DFT results

Compound; System; Functional; Remark; Result
Cu (100), bare; "tetrakis(dimethylamido)hafnium adsorbed on a full inhibitor layer of butanethiol (bound by BuSH → C4H9S* + ½ H2; 5.9 per nm²), 1.01 nm² cell"; transition-state theory on optB88-vdW//r2SCAN+rVV10; "not checked against measurements; with estimated vibrations"; "log10 of the rate constant of molecular desorption in s⁻¹ (150 °C) 9.3; log10 of the rate constant of molecular desorption in s⁻¹ (250 °C) 11.2; log10 of the rate constant of molecular desorption in s⁻¹ (350 °C) 12.4"
Co (0001), bare; "reaction [C4H7O]* + Ru(EtCp)2 → EtCp* + [C4H7O]Ru(EtCp)* (Ru(EtCp)2 = bis(ethylcyclopentadienyl)ruthenium) at a full inhibitor layer of butanal (bound by butanal → C4H7O* + ½ H2; 6.1 per nm²), less one molecule per cell,, 1.47 nm² cell, gas at 10 Pa"; transition-state theory on r2SCAN+rVV10; "not checked against measurements; a structure isn't fully relaxed; from a constrained structure, not a true saddle; the reference layer relaxed to a lower form; with estimated vibrations"; log10 of the rate constant of the reaction from the adsorbed state in s⁻¹ (250 °C) -46.3
model SiOCH: methylated a-SiO2, 2.8 Si-CH3 nm⁻², 1.4 OH nm⁻²; "reaction C2H3O2* + HCl → AcOH + Cl* at a full inhibitor layer of acetic acid (bound by AcOH + OH* → C2H3O2* + H2O; 0.7 per nm²), 1.45 nm² cell"; optB88-vdW//r2SCAN+rVV10; "r2SCAN+rVV10 missed its lab check on layers' densities and losses; one patch of a glass that a learned potential made; the slab may have a lower form"; "reaction energy (from the separated reactants to the adsorbed products) -0.42 eV; reaction energy (from the separated reactants to the separated products) 0.11 eV; desorption energy of the gaseous product 0.53 eV"
bare (001) face of TiSi2 in the C54 structure (Strukturbericht notation); tris(acetylacetonato)ruthenium adsorbed, 1.57 nm² cell; r2SCAN+rVV10; "crowded by its periodic images; the adsorbed molecule has a nearly broken bond; the slab has a lower form"; "change in the cell's dipole moment on adsorption (positive if its positive end points outward) 0.62 e Å; change in work function on adsorption -0.74 eV; zero-point correction to the adsorption energy -0.01 eV; harmonic entropy of adsorption (250 °C, 1 bar) -293 J/(mol K)"
Mo (110), bare; "reaction Ta(NtBu)(NMe2)3 → Ta(NtBu)(NMe2)2* + NMe2* (Ta(NtBu)(NMe2)3 = (tert-butylimido)tris(dimethylamido)tantalum) at a full inhibitor layer of (dimethylamino)trimethylsilane (bound by SiMe3(NMe2) → SiC5H14N* + ½ H2; 2.0 per nm²), 1.54 nm² cell, gas at 10 Pa"; transition-state theory on rev-vdW-DF2//r2SCAN+rVV10; "not checked against measurements; from a constrained structure, not a true saddle; the inhibitors move aside, over an unknown barrier; the product can fall back, so it assumes a further step that takes 1 s; with estimated vibrations"; "log10 of the net rate per site in s⁻¹, ignoring competing reactions (150 °C) -34.2; log10 of the net rate per site in s⁻¹, ignoring competing reactions (250 °C) -31.3; log10 of the net rate per site in s⁻¹, ignoring competing reactions (350 °C) -29.2"
amorphous HfO2 surface bearing 6.7 OH groups per nm²; "reaction O-H* + LaCp3 → O-La(C5H5)2* + CpH (LaCp3 = tris(cyclopentadienyl)lanthanum) at a full inhibitor layer of (dimethylamino)trimethylsilane (bound by SiMe3(NMe2) + H* → SiC3H9* + C2H7N; 2.5 per nm²), less one molecule per cell,, 1.19 nm² cell"; ωB97M-V//r2SCAN+rVV10; "not checked against measurements; one patch of a glass that a learned potential made"; "transition-state energy (relative to the separated reactants) -0.22 eV; activation barrier (from the adsorbed state) 1.25 eV; shift of the transition-state energy by the inhibitor (inhibited less uninhibited surface, each at its best site) 0.90 eV; reaction energy (from the separated reactants to the adsorbed products) -0.74 eV; reaction energy (from the separated reactants to the separated products) -1.51 eV"
Ru (0001), bare; "reaction HfI4 → HfI3* + I* at a full inhibitor layer of bis(dimethylamino)dimethylsilane (bound by SiMe2(NMe2)2 → SiC6H17N2* + ½ H2; 1.9 per nm²), less one molecule per cell,, 1.57 nm² cell, gas at 10 Pa"; transition-state theory on rev-vdW-DF2//r2SCAN+rVV10; "not checked against measurements; from a constrained structure, not a true saddle; no saddle was found; the product can fall back, so it assumes a further step that takes 1 s; with estimated vibrations"; "log10 of the net rate per site in s⁻¹, ignoring competing reactions (150 °C) 2.1; log10 of the net rate per site in s⁻¹, ignoring competing reactions (250 °C) 1.8; log10 of the net rate per site in s⁻¹, ignoring competing reactions (350 °C) 1.6"
Pt (111), bare; reaction Hf(MeCp)2Me(OMe) → Hf(MeCp)2(OMe)* + Me* (Hf(MeCp)2Me(OMe) = methoxo(methyl)bis(methylcyclopentadienyl)hafnium), 1.07 nm² cell, gas at 10 Pa; transition-state theory on r2SCAN+rVV10; "this method missed its lab check on sticking probabilities; a higher saddle may lie on the way; an approximate top, which may be no true saddle; its electronic state is in doubt; the saddle may be that of another motion; with estimated vibrations"; "log10 of the net rate per site in s⁻¹, ignoring competing reactions (150 °C) 4.1; log10 of the net rate per site in s⁻¹, ignoring competing reactions (250 °C) 4.1; log10 of the net rate per site in s⁻¹, ignoring competing reactions (350 °C) 4.0; log10 of the net rate per site in s⁻¹, ignoring competing reactions (450 °C) 4.0"
W(110) surface covered by half a monolayer of oxygen on triply coordinated sites in a (2×1) pattern; bis(ethylcyclopentadienyl)ruthenium adsorbed, 1.13 nm² cell; transition-state theory on r2SCAN+rVV10; not checked against measurements; "Arrhenius activation energy of molecular desorption (250 °C) 0.96 eV; log10 of the prefactor of molecular desorption in s⁻¹ (250 °C) 17.2; log10 of the rate constant of molecular desorption in s⁻¹ (150 °C) 5.8; log10 of the rate constant of molecular desorption in s⁻¹ (250 °C) 8.0; log10 of the rate constant of molecular desorption in s⁻¹ (350 °C) 9.4; log10 of the rate constant of molecular desorption in s⁻¹ (450 °C) 10.4"
hydroxylated (0001) surface of wurtzite ZnO with 5.6 bridging OH groups per nm²; "reaction MoO2Cl2 → MoO2Cl* + Cl* at a full inhibitor layer of (dimethylamino)trimethylsilane (bound by SiMe3(NMe2) + H* → SiC3H9* + C2H7N; 2.8 per nm²), 1.44 nm² cell, gas at 10 Pa"; transition-state theory on r2SCAN+rVV10; "not checked against measurements; from a constrained structure, not a true saddle; the polar slab has an unscreened field; the top may be a constrained point on the way into the layer; with estimated vibrations"; "Arrhenius activation energy of the reaction from the adsorbed state (400 °C) 0.46 eV; log10 of the prefactor of the reaction from the adsorbed state in s⁻¹ (400 °C) 11.2; log10 of the rate constant of the reaction from the adsorbed state in s⁻¹ (400 °C) 7.7; log10 of the forward rate per site in s⁻¹, ignoring the reverse reaction (400 °C) -3.5"
amorphous WO3 surface bearing 4.1 OH groups per square nanometer, a model of the native oxide on W metal; "MoO2Cl2 adsorbed on a full inhibitor layer of 3-hexyne (bound by hexyne + H* → C6H11*; 2.7 per nm²), 1.46 nm² cell"; transition-state theory on HSE06-D3(BJ)//r2SCAN+rVV10; "not checked against measurements; one patch of a glass that a learned potential made; with estimated vibrations"; "log10 of the rate constant of molecular desorption in s⁻¹ (250 °C) 11.5; log10 of the rate constant of molecular desorption in s⁻¹ (400 °C) 12.6"
bare TiC(100) slab; reaction Ru(dmbd)(CO)3 → Ru(dmbd)(CO)2* + CO* (Ru(dmbd)(CO)3 = tricarbonyl(2,3-dimethylbutadiene)ruthenium), 1.21 nm² cell; rev-vdW-DF2//r2SCAN+rVV10; r2SCAN+rVV10 missed its lab check on barriers; "activation barrier (from the adsorbed state) 0.99 eV; transition-state energy (relative to the separated reactants) -0.80 eV"